Simulation summary

[r2SCAN+rVV10] CaS2Sn [P2_1/m]: E_exf = 36.7 meV/Å^2, energy per atom required to isolate a layer from the bulk = 76 meV/atom, monolayer ionization energy = 4.29 eV
[r2SCAN+rVV10] RhSr4 [Cmce]: E_exf = 45.5 meV/Å^2, energy per atom required to isolate a layer from the bulk = 270 meV/atom, monolayer DOS at EF = 0.68 per eV per atom, work function of the layer = 2.63 eV, vertical distance between the top and bottom atoms of a layer = 4.69 Å
[r2SCAN+rVV10] S8TeTi3 [R-3m]: E_exf = 17.2 meV/Å^2, energy per atom required to isolate a layer from the bulk = 62 meV/atom, E_exf (lower-energy stacking) = 19.4 meV/Å^2
[r2SCAN+rVV10] AsHgSb [C2/m]: E_exf = 35.2 meV/Å^2, energy per atom required to isolate a layer from the bulk = 110 meV/atom, monolayer DOS at EF = 0.32 per eV per atom, work function of the layer = 3.97 eV, vertical distance between the top and bottom atoms of a layer = 5.64 Å
[r2SCAN+rVV10] Cl4HIn [C2/c] (remark: The exfoliation energy lies outside the usual range, so it may be wrong): E_exf = 4.7 meV/Å^2, energy per atom required to isolate a layer from the bulk = 15 meV/atom, E_exf (lower-energy stacking) = 12.9 meV/Å^2, monolayer ionization energy = 8.34 eV, electron affinity of an isolated layer = 3.92 eV
[r2SCAN+rVV10] Se8TiV3 [R-3m]: E_exf = 20.8 meV/Å^2, energy per atom required to isolate a layer from the bulk = 70 meV/atom, E_exf (lower-energy stacking) = 22.9 meV/Å^2, monolayer DOS at EF = 0.18 per eV per atom, work function of the layer = 5.58 eV
[r2SCAN+rVV10] C10H8AgClN2 [C2/c]: E_exf = 18.6 meV/Å^2, energy per atom required to isolate a layer from the bulk = 28 meV/atom, monolayer ionization energy = 4.48 eV, electron affinity of an isolated layer = 3.15 eV
[r2SCAN+U+rVV10] I6MnPb2 [P-31m]: E_exf = 11.1 meV/Å^2, energy per atom required to isolate a layer from the bulk = 64 meV/atom, E_exf (lower-energy stacking) = 11.5 meV/Å^2